## tetragonal rutile vanadium(IV) oxide
r2SCAN results
electronic DOS in a window of about ±0.2 eV centered on the Fermi energy: 0.457 states/eV per atom
spin polarisation in the vicinity of the Fermi level: 100 %
largest on-site spin moment: 1.118 μ_B
energy relative to the fluorite phase: -320.4 meV atom⁻¹

## Hf₃Te₂Se in No. 155
M06-SX results
volume: 21.6 Å3/atom

## MgY₂Ni₄Si₃ in No. 115
PET-OMat-S (machine-learned potential) results
bulk modulus: 121 GPa

## Ru₂Sn₃Pb in No. 42
r2SCAN results
bulk modulus: 123 GPa

## Ag₄TeO₄S in No. 198, 5 GPa
r2SCAN results
reciprocal of the direction-averaged inverse hole effective mass: 4.534 m₀

## UIn in No. 123
PET-OMat-S (machine-learned potential) results
arithmetic mean of the Voigt and Reuss shear moduli: 47.07 GPa
Young's modulus E in the Hill approximation: 112.7 GPa
elastic tensor component C11: 119.1 GPa
elastic tensor component C12: 19.27 GPa
elastic tensor component C13: 34.50 GPa
elastic tensor component C33: 149.5 GPa

## gamma′-TaCo₃
r2SCAN results
bulk modulus: 269 GPa

## YMnC₂ in No. 63, all spins aligned parallel
r2SCAN results
net magnetization: 0.47 Bohr magnetons per atom

## TlUF₆ in No. 148
r2SCAN results
net magnetization: 0.12 Bohr magnetons per atom

## Ta3RhFe2Al3 in P-62m, on the lattice of Hf3RhFe2Al3
r2SCAN results
calculated bandgap energy: 0.00 eV

## La₂Y₂Ge₂O in No. 139
HSE06 results
volume: 24.3 Å3/atom

## MnZnF₄ in No. 15
PBEsol+DMFT results
largest long-lived d-shell local moment in the paramagnetic state: 4.925 μ_B
instantaneous d-shell moment (maximum over sites): 4.933 μ_B

## Mg₃ZnIn₂P₂N₈ in No. 1, lattice parameters set to Mg₃ZnGa₂P₂N₈ values
HSE06 results
calculated minimum direct band gap: 3.713 eV
reciprocal of the direction-averaged inverse hole effective mass: 1.206 m₀

## SrAg₂SiTe₄ in No. 23
HSE06 results
volume: 31.2 Å3/atom

## ordered Ga₀.₂₅Al₀.₇₅P in No. 25, under biaxial strain of -1.5% in the (100) plane
SevenNet-0+D3(BJ) (machine-learned potential) results
strain energy: 3.929 meV atom⁻¹
average in-plane stress (tensile positive): -2.122 GPa

## SbBN₂ in No. 11
rev-vdW-DF2 results
calculated bandgap energy: 0.00 eV

## Cd₄In₂AsPN₈ in No. 6
M11 results
calculated bandgap energy: 6.65 eV

## C6H2B2Cl2Se4 in P-1, -2% biaxial strain in the (001) plane
r²SCAN+D3(BJ) results
volume: 18.8 Å3/atom

## Na₅AuCl₄ in No. 12
WC results
remark: doubtful
reciprocal of the direction-averaged inverse hole effective mass: 0.981 m₀

## In₃PAs₂ in No. 44, under biaxial strain of +0.8% in the (001) plane
PBEsol results
volume: 27.4 Å3/atom

## Hf₂GaN in No. 166, uniaxial strain ε = -0.5% along [112̄0]
PET-OMat-S (machine-learned potential) results
volume: 15.6 Å3/atom

## C₇BrF₄N in No. 33
rVV10 results
electron effective mass m*: 2.84 m₀

## Ba4Au2BiP in Pmmm
PBEsol results
remark: without LO-TO splitting
highest phonon wavenumber at q = 0 (without LO–TO splitting): 150 cm-1

## AgCdSbS₄ in No. 82
EV93 results
reciprocal of the direction-averaged inverse hole effective mass: 1.179 m₀